{"compound": "Hf₂PtSe₃Te₃", "system": "S substituting for Se (site 2 of 3) in a sheet, 1 in 9", "method": "optB86b-vdW", "remark": "doubtful", "ionization potential [eV]": 5.00}
{"compound": "Al₆Co₂Ni₃Ru", "space_group": "#107", "system": "neutral Co vacancy (14-fold site), 24-atom cell, from the pure elements", "method": "PBEsol", "formation energy [eV]": 0.94}